DFT results

r²SCAN run on Y2BeO4 in #62 finished: heat of formation = -3.59 eV per atom
r²SCAN run on Zr3Sn4Sb2 in #21 finished: magnetic moment per atom = 0.00 Bohr magnetons per atom
r2SCAN, for the best-conducting or the mean polarisation run on LiC6 in #191, wavelength: 633, thickness: 10 finished: lowest plasmon energy for the most conductive or the average polarisation = 2.82 eV
r2SCAN+rVV10 run on cesium silver bismuth chloride double perovskite in #225 finished: heat of formation = -1.65 eV per atom
r2SCANh run on brownmillerite Sr2In2O5 in #46 finished: calculated smallest direct gap = 2.21 eV, calculated band gap in the presence of spin-orbit coupling = 2.21 eV, theoretical density = 5.78 g/cm^3, decomposition energy ΔEd (compound minus competing phases) = 45 meV per atom
r2SCAN+rVV10 run on K4Na2TeO6 in #14 finished: shear modulus = 29 GPa, Young's modulus = 74 GPa
perturbation theory (r2SCAN+U) run on W3TeO12 in #1 finished: ε∞ (AMSET input) = 5.2
r²SCAN run on Sc3RuC4 in #71 finished: energy width of the hyperbolic regime = 0.11 eV, C*ab = 1, lightness index L* = 72, a* = 1, b* (yellowness/blueness) = 0.0, smallest principal value of ħω_p = 1.74 eV